Simulation summary

HISS gives monoclinic Si$_{4}$CSn$_{2}$Ge (Cm, No. 8) (remark: doubtful: the cell and its end members may not have kept one structure) a mixing energy relative to Si$_{4}$CGe$_{3}$ and Si$_{4}$CSn$_{3}$ in the Cm structure of 125.1 meV per atom.